First-principles data

At the BLYP level, LiCuZnHfS4 (P222, orthorhombic) shows a Cu2ZnHfS4–Li2ZnHfS4 mixing energy (P-42m endmembers as reference) of 1.730 meV atom⁻¹.